DFT results

Ca3ScNBiSb (C2/c, no. 15) was studied in DFT (r2SCAN), where its energy relative to the composition-weighted average of Ca3ScNSb2 and Ca3ScNBi2 in their Immm forms equals 1.064 meV per atom.